crystal; space group; functional; formation energy per atom [eV/atom]
Sc3Al6Si2; C2/m; PBE; -0.5